{"formula": "TiZr2N3", "sg": "C2/m", "xc": "BLYP", "remark": "doubtful: it includes the strain energy of another functional's geometry", "E_rel (reference: C2/m ordering, 44% unlike pairs) [meV atom⁻¹]": -3.185}
{"formula": "Zr3CN2", "sg": "C2/m", "xc": "r²SCAN", "remark": "doubtful: it includes the strain energy of another functional's geometry", "E_rel (reference: C2/m ordering, 44% unlike pairs) [meV atom⁻¹]": 9.264}
{"formula": "Sc2InN3", "sg": "C2/m", "case": "C2/m order with 50% unlike pairs", "xc": "PW91", "remark": "doubtful: it includes the strain energy of another functional's geometry", "E_rel (reference: C2/m ordering, 44% unlike pairs) [meV atom⁻¹]": 5.197}
{"formula": "Sc2AlN3", "sg": "Immm", "xc": "GGA-PBEsol", "E_rel (reference: C2/m ordering, 44% unlike pairs) [meV atom⁻¹]": 16.65}